PBEsol gives Ru in P6$_3$/mmc, #194 (under a constant hydrostatic tension of 2 GPa, in tension along [2-1-10], other stresses relaxed, stress and strain counted from the hydrostatic state) a true tensile stress (at 1% tensile strain) of 4.93 GPa, a true tensile stress (at 2.5% tensile strain) of 11.5 GPa, a true tensile stress (at 5% tensile strain) of 20.6 GPa, a true tensile stress (at 7.5% tensile strain) of 26.8 GPa, a true tensile stress (at 10% tensile strain) of 30.5 GPa and a true tensile stress (at 12.5% tensile strain) of 31.4 GPa.